DFT results

[DFT (r2SCAN)] zinc-blende SiGe [F-43m], As on Si's site next to B on Ge's site, an ordered alloy: lowest energy found relative to the nearest pair (charge 0, 4.6 Å apart) = 0.00 eV
[DFT (r2SCAN)] baddeleyite-type HfO₂, nitrogen incorporated on the oxygen sublattice complexed with aluminum incorporated on the hafnium sublattice: lowest energy found relative to the nearest pair (charge -2, 4.6 Å apart) = -0.23 eV, lowest energy found relative to the nearest pair (charge -2, 4.92 Å apart) = -0.17 eV